{"compound": "Co on W's site beside a vacancy of Se in free-standing monolayer 2H-WSe2", "method": "rev-vdW-DF2", "remark": "not checked against measurements", "association energy for neutral pair from neutral constituents (positive if bound) [eV]": 1.47}